reactant complex of the gas-phase reaction Ru(chd)(CO)2 + HOSiH2OSiH2OH → RuH(OSiH2OSiH2OH)(chd)(CO)2, singlet; second reactant: a molecular model of a pair of neighbouring silanols; surface modeled: silica; chd: 1,3-cyclohexadiene / ωB97M-V//ωB97X-D3(BJ) (remark: not checked against measurements) / ΔH(298 K) relative to separated reactants -127.6 kJ mol⁻¹
free-standing α-Al2O3(10-10) slab (corundum, R-3c) with 12 cation layers, hkl for a 4.8 × 4.8 × 13.0 Å cell, ε_biax = +2%, bare / r²SCAN+rVV10 (remark: not checked against measurements) / mean nearest-neighbor cation–anion distance in cation layer 1 from the surface (two-face average) 1.777 Å / mean nearest-neighbor cation–anion distance in cation layer 2 from the surface (two-face average) 1.924 Å / mean nearest-neighbor cation–anion distance in cation layer 3 from the surface (two-face average) 1.906 Å / mean nearest-neighbor cation–anion distance in cation layer 4 from the surface (two-face average) 1.918 Å / mean nearest-neighbor cation–anion distance in cation layer 5 from the surface (two-face average) 1.914 Å / mean nearest-neighbor cation–anion distance in cation layer 6 from the surface (two-face average) 1.916 Å
two-atom system of uncharged Se and Lu in free space, b = 0 trajectory on the lowest electronic state found, as a function of relative translational energy / scalar-relativistic ωB97M-V (remark: not checked against measurements) / minimum interatomic separation R_min in a collision at 1000 eV 0.669 Å / minimum interatomic separation R_min in a collision at 3000 eV 0.4924 Å
3C-SiC [F-43m], Pt on C's site, charge +1, 1 unpaired electron / DFT-r2SCAN / separation between the platinum atom and each of its 3 nearest silicon atoms 2.24 Å / force constant k of the Pt–Si stretch (3 nearest Si atoms) 14.5 eV/Å² / d(Pt–Si) for the 4th nearest Si atom 2.28 Å / bond-stretching force constant k between Pt and its 4th closest Si atom 12.8 eV/Å²